Simulation summary

With PBEsol, we obtain for platinum (Pt) (space group Fm-3m, No. 225) a compression modulus of 289 GPa. Measurements on it find a bulk modulus of 280 GPa (isothermal).